Computed values

formula; case; functional; remark; result
fluorinated anatase TiO2(001), with 4.7 terminal F per nm²; recoil ejection of TiF from the surface, one run with TiF recoiling as a unit at an initial 15.42 eV along the outward normal, bound to the surface by 4 Ti–O bonds, its Ti starting 1.45 Å below the uppermost atom, 1.28 nm² supercell at 0 K; r2SCAN molecular dynamics; -; "angle of departure from the surface normal as the recoiling TiFO comes clear 7 °; E∥ of TiFO as it clears the surface 0.02 eV; rovibrational kinetic energy of TiFO as it clears the surface 0.38 eV; slab kinetic energy at the moment of TiFO escape 1.75 eV; Δr_max of the slab atoms as the ejected TiFO comes clear 0.64 angstrom"
S-for-O substituted monoclinic HfO2(-111) at 3.1 atoms/nm², from an initially bare slab; recoil ejection of HfS from the surface, outward-normal kick to the whole HfS group incl. shared ligands, 4 Hf-O, 1 Hf-S and 1 S-Hf bonds to the surface, Hf 1.48 Å below the highest atom, 1.31 nm² cell, 0 K, one trajectory, 17.27 eV recoil; r2SCAN molecular dynamics; may be off, as the trajectory didn't conserve energy well; "angle of departure from the surface normal as the recoiling HfS2 comes clear 26 °; E∥ of HfS2 as it clears the surface 0.15 eV; rovibrational kinetic energy of HfS2 as it clears the surface 0.80 eV; slab kinetic energy at the moment of HfS2 escape 2.02 eV; Δr_max of the slab atoms as the ejected HfS2 comes clear 0.77 angstrom"